Simulation summary

Formula, Symmetry, Functional, Result
Ba3Ca7, C2/m, r2SCAN, ⟨V_Bader⟩(Ba) 46.6 Å^3; ⟨V_Bader⟩(Ca) 50.3 Å^3
MoNiRh, Imm2, r2SCAN, nearest-neighbour bond length d(Mo–Rh) 2.60 Å; nearest-neighbour bond length d(Mo–Ni) 2.63 Å
clinopyroxene CaMgGe2O6, -, r2SCAN, bulk modulus B 106 GPa
tetragonal Sc2NiRu5B2, P4/mbm, r2SCAN, "ħω_p (intraband, unscreened) 3.42 eV; minimum unscreened plasma energy over polarizations 2.38 eV; position of the lowest plasmon resonance 21.26 eV; localised surface plasmon Q factor (−ε1/ε2) for 633 nm light 0.58; opaque-surface solar absorptance α_sol 36 %; luminous transmittance of a 10 nm thick film 24 %"
monoclinic Ba2VO3(PO4), Cm, r2SCAN, D_calc 4.05 g/cm3
rhombohedral Sc8P3Te3Se, R-3m, r2SCAN, "ħω_p (intraband, unscreened) 2.29 eV; minimum unscreened plasma energy over polarizations 1.36 eV; position of the lowest plasmon resonance 16.98 eV; opaque-surface solar absorptance α_sol 59 %; luminous transmittance of a 10 nm thick film 47 %; width of the hyperbolic frequency range 0.00 eV"
hexagonal Hf6AuBi2, P-62m, r2SCAN, enthalpy of formation -0.27 eV per atom
monoclinic Ba2Zn2Ga3, C2/m, r2SCAN, single-crystal elastic constant C46 2.4 GPa
orthorhombic Sc2ZrN, Immm, r2SCAN, "ħω_p (intraband, unscreened) 3.41 eV; minimum unscreened plasma energy over polarizations 2.73 eV; position of the lowest plasmon resonance 13.28 eV; localised surface plasmon Q factor (−ε1/ε2) for 633 nm light 0.02; opaque-surface solar absorptance α_sol 47 %; luminous transmittance of a 10 nm thick film 32 %"
orthorhombic CsTl2F3, Pmc21, r2SCAN+rVV10 shifted to the HSE06 gap, long-wavelength refractive index 1.94; ε∞ 3.76; index of refraction n for 589 nm light 2.02; birefringence Δn at long wavelengths 0.063; optical birefringence at 589 nm 0.080; Abbe number Vd 15
tetragonal Ta3B2, P4/mbm, r2SCAN, interband imaginary permittivity ε″ at 3 eV 17; interband imaginary permittivity ε″ at 5 eV 12
orthorhombic LaFe5Ga7, Imm2, r2SCAN, ρλ along the worst axis 22.9 ×10⁻¹⁶ Ω m²; spin polarization of the current 50 %
MgCoNi14, Amm2, r2SCAN, nearest-neighbour bond length d(Co–Ni) 2.44 Å; Ni–Ni nearest-neighbor distance 2.45 Å; nearest-neighbour bond length d(Mg–Ni) 2.48 Å
orthorhombic Ba2MnSe3, Pnma, r2SCAN+rVV10, enthalpy of formation -1.94 eV per atom
orthorhombic SrMgGa2, Pnma, r2SCAN, Ga–Ga nearest-neighbor distance 2.53 Å; nearest-neighbour bond length d(Mg–Ga) 2.79 Å; nearest-neighbour bond length d(Sr–Ga) 3.37 Å
tetragonal Ta2Co2Pd, P4/mbm, r2SCAN, largest on-site spin moment (sphere-integrated) 0.58 Bohr magnetons; splitting between spin-up and spin-down bands averaged over the top 1 eV of filled states 0.059 eV; average spin splitting within 1 eV above the conduction band minimum 0.067 eV; largest transport spin polarization 32 %
Y5Te4S, I4/mmm, r2SCAN+rVV10, "plasma frequency ωp 3.62 eV; vF,rms 5.94 ×10⁵ m/s; resistivity–mean free path product (ρλ) 23.6 ×10⁻¹⁶ Ω m²; ωp,min 0.89 eV; maximum plasma frequency 4.39 eV; resistivity × MFP along the best axis 16.2 ×10⁻¹⁶ Ω m²"
A15 Nb3Pt, Pm-3n, r2SCAN, L* 85; color coordinate a* -3; CIELAB b* -1; C* 3
Sr2NiPt, Amm2, r2SCAN, V/N 26.7 Å³ per atom
monoclinic K3Sc2PaTe6, C2/m, r2SCAN+rVV10, V/N 33.3 Å³ per atom
Cd3MnTe4, Pmm2, r2SCAN+rVV10, enthalpy of formation -0.52 eV per atom
monoclinic Cs2La2CeS6, C2/m, r2SCAN+rVV10, energy separation ΔE to the next valence band 0.09 eV
monoclinic C6H3F3, C2/c, r2SCAN+rVV10 shifted to the HSE06 gap, "n (λ = 589 nm, E at 6° to c) 1.45; refractive index nb at 589 nm 1.84; refractive index at 589 nm nearly normal to the bc plane 1.84"
MgSn4Te5, R-3m, r2SCAN+rVV10, L* 84; color coordinate a* 5; CIELAB b* -1; C* 5
triclinic C12H8CoN8, P-1, r2SCAN+rVV10, enthalpy of formation 0.12 eV per atom
tetragonal HfNbSi, I4/mmm, r2SCAN, "plasma frequency ωp 4.52 eV; vF,rms 5.43 ×10⁵ m/s; resistivity–mean free path product (ρλ) 14.5 ×10⁻¹⁶ Ω m²; ωp,min 3.80 eV; maximum plasma frequency 4.84 eV; resistivity × MFP along the best axis 13.2 ×10⁻¹⁶ Ω m²"
Na3Y3PaSe8, R-3m, r2SCAN+rVV10, avg. Bader charge (Na) 0.86 e; avg. Bader charge (Y) 1.97 e; avg. Bader charge (Pa) 2.09 e; avg. Bader charge (Se) -1.32 e
tetragonal Ni2FeGe, P4/mmm, r2SCAN, Re εr at 633 nm wavelength -7.0; absorptive part ε2 of the complex permittivity for 633 nm light 37
tetragonal KNaCdSnS4, I-4, r2SCAN+rVV10, enthalpy of formation -1.00 eV per atom
rhombohedral ordered Cd0.5Zn0.5Te, R3m, HSE06, calculated minimum vertical gap between the valence and conduction bands 1.69 eV; calculated Eg (with SOC) 1.38 eV; calculated spin-orbit-corrected direct band-gap energy 1.38 eV
Hf3Zr4TiN8, R-3m, r2SCAN, "ħω_p (intraband, unscreened) 7.25 eV; minimum unscreened plasma energy over polarizations 7.05 eV; position of the lowest plasmon resonance 3.27 eV; width of the transparent region above the plasmon frequency 0.00 eV; localised surface plasmon Q factor (−ε1/ε2) for 633 nm light 4.2; opaque-surface solar absorptance α_sol 14 %"
rhombohedral TlZn4Sb3O12, R3, r2SCAN, valence-band hole effective mass within the ab plane 3.4 m₀; mh* (∥ c) 2.2 m₀